Computed values

Compound, Space group, Case, Theory, Remark, Result, experiment
Sc4Zn3Si, R-3m, "neutral Si-on-Zn antisite defect (Si_Zn) (next to 8 Sc and 6 Zn), 32 atoms per supercell, pure elements as reference", HSE, doubtful: it includes the strain energy of another functional's geometry, formation enthalpy -0.52 eV, -
Zr2TiRh3, Immm, -, r²SCAN, -, lattice constant a 3.178 Å; lattice constant b 4.341 Å; lattice parameter c 14.77 Å; volumetric mass density 8.788 g cm⁻³; mean nearest-neighbour (NN) spacing 2.656 Å; separation of the closest pair of atoms 2.590 Å, -
corundum-type indium sesquioxide, R-3c, "(0001) surface, thickness t = 9.7 Å", WC, -, ionization potential (IP) 7.04 eV, In2O3 (Ia-3): ionisation energy = 8.15 eV
In2GaAlP2As2, C2, -, r²SCAN, -, bulk modulus B 72 GPa, -
NaAuTe, P63/mmc, "Au-site Pb (Pb_Au), on 1 of 8 sublattice sites", vdW-DF-cx, doubtful: it includes the strain energy of another functional's geometry, energy of substitution 0.69 eV, -
MgGa2, I4/mmm, "(110) surface, thickness t = 4.3 Å", GGA-PBEsol, doubtful, mean density of states in a window of roughly ±0.2 eV centred on EF 0.461 states/eV per atom, -
Ag5Al3, Cm, "neutral H in an interstitial position (H_i), supercell size: 32 atoms", vdW-DF, -, mean density of states in a window of roughly ±0.4 eV centred on EF 0.236 states/eV per atom, -
Sr5Pd2Ag, Fmmm, "neutral N in an interstitial position (N_i), supercell size: 32 atoms", HISS, -, mean density of states in a window of roughly ±0.4 eV centred on EF 0.459 states/eV per atom, -
Nb2Ru3Ni3Al4, P1, "neutral Al-site vacancy (V_Al) (next to 5 Al, 1 Nb, 4 Ni and 4 Ru), supercell size: 36 atoms", optPBE-vdW, -, mean density of states in a window of roughly ±0.4 eV centred on EF 0.544 states/eV per atom, -
Rb2IrO2F4, C2/m, -, GGA-PBEsol, without LO-TO splitting, highest optical phonon frequency at Γ 842 1/cm, -
kermesite (antimony oxysulfide), -, -, rev-vdW-DF2, -, mh* (harmonic average over directions) 1.074 m_0, -
RuZn3, I4/mmm, "(100) surface, thickness t = 3.7 Å", DFT-LDA, -, mean density of states in a window of roughly ±0.2 eV centred on EF 0.660 states/eV per atom, -
Au3Cu, Pm-3m, "Pd substituting for Cu, 25% Pd", r²SCAN, -, mean density of states in a window of roughly ±0.4 eV centred on EF 0.292 states/eV per atom, -
distrontium copper trioxide (Sr2CuO3), Immm, "Cu-site Bi (Bi_Cu), on 1 of 5 sublattice sites", r2SCAN+SOC, doubtful: it includes the strain energy of another functional's geometry, energy of substitution 1.68 eV, -
Ba2Au3Zn4Ge, P-4m2, -, PET-OMAD-S (machine-learned potential), -, elastic modulus C44 21.28 GPa; VRH Poisson's ratio 0.382, -
Li4SnPbS4Se2, Cm, -, LAK, -, mh* (harmonic average over directions) 0.841 m_0; formation energy referenced to the Cmc21 phases of Li2SnS2Se and Li2PbS2Se -0.194 meV atom⁻¹, -
Ga6Al2N5As3, P1, "neutral interstitial As (As_i), 32 atoms per supercell, pure elements as reference", HSE, doubtful: it includes the strain energy of another functional's geometry, formation enthalpy 3.21 eV, -
Ta2Al, I41/amd, -, r²SCAN, -, cell volume per atom 17.1 Å³/atom, -
PtPd3Ni4Si8, Pm, -, GGA-PBEsol, -, mean density of states in a window of roughly ±0.4 eV centred on EF 0.267 states/eV per atom, -
HoAgTe2, P-421m, "(001) surface, thickness t = 9.3 Å", MACE-MPA-0 (machine-learned potential), -, specific surface energy 0.30 J m⁻², -
In2Ga4Te3S3, Cm, -, HSE06+D3, -, computed bandgap energy 1.96 eV, -
ordered Ba0.75Sr0.25, P-6m2, "Ba-site Lu (Lu_Ba) (next to 12 Ba), on 1 of 27 sublattice sites", GGA-PBEsol, -, energy of substitution 1.03 eV, -
Pt2Te3, C2/m, "Pt-site Ag (Ag_Pt) (next to 6 Te), on 1 of 12 sublattice sites", GGA-PBEsol, -, mean density of states in a window of roughly ±0.4 eV centred on EF 0.396 states/eV per atom, -
GeSi11, C222, "neutral Li in an interstitial position (Li_i), in the germanium-rich limit, using a cell of 24 atoms", DFT-LDA, doubtful: it includes the strain energy of another functional's geometry, formation enthalpy 0.08 eV, -
Sn3Si11C2, P3m1, -, HSE, -, E_form 0.38 eV/atom, -
NiGaSn, F-43m, -, HISS, -, mean density of states in a window of roughly ±0.4 eV centred on EF 0.252 states/eV per atom, -
H3OBr, R3m, "two-dimensional structure, 3 ML", rVV10, -, cleavage energy Ecl 0.29 J m⁻², -
Y4SiSeS2, P2/m, -, LAK, doubtful: it includes the strain energy of another functional's geometry, E_form -1.84 eV/atom, -
BaSiTe3, P-1, "(010) surface, thickness t = 7.7 Å", vdW-DF2, -, ionization potential (IP) 5.35 eV, -
ordered CaAs1.75P0.25, Cm, -, MACE-MPA-0 (machine-learned potential), -, bulk modulus B 48 GPa, -
ordered MgBr0.5I1.5, Pm, "two-dimensional structure, 1L nanosheet", DFT-LDA, -, cleavage energy Ecl 0.17 J m⁻², -
BiSb3S2Te4, Pm, "two-dimensional structure, 2 ML", rev-vdW-DF2, doubtful, ionization potential (IP) 5.02 eV, -